DFT results

According to r2SCAN on r2SCAN+rVV10 geometries, a free-standing (001) film of 6 cation layers cut from monoclinic (P21/c) HfO2 (2×1 cell, bare, doped with 1 Nb for Hf and 1 N for O per 53 Å² cell, dopants in the second cation layer) (remark: the same calculation in r2SCAN+rVV10 missed its lab check) has a segregation energy from the film's middle (negative if favorable) of -0.104 eV per Nb.